reaction MoCp(CO)2(NO)* + O* → Mo(CO)2(NO)* + cyclo[CH(O)CHCHCHCH]* on Mo(321); harmonic transition-state theory on rev-vdW-DF2 (remark: this method missed its lab check on barriers; only an estimate, as no saddle converged); log10 of the forward rate constant in s⁻¹ at 200 °C, per site at unit coverages -50.5; log10 of the forward rate constant in s⁻¹ at 300 °C, per site at unit coverages -38.9; log10 of the forward rate constant in s⁻¹ at 400 °C, per site at unit coverages -30.8; log10 of the reverse rate coefficient in s⁻¹ per surface site at 300 °C, for unit coverages of the reacting species -29.3